AsSe2 [C2/m], two-dimensional (2D) nanosheet, 2-layer slab / MACE-MPA-0+D3(BJ) (machine-learned potential) / cleavage energy Ecl 0.3 J/m²
Ga3SeS2 [Cm], two-dimensional (2D) nanosheet, number of layers: 1 / PET-OMAD-S+D3(BJ) (machine-learned potential) / cleavage energy Ecl 0.5 J/m²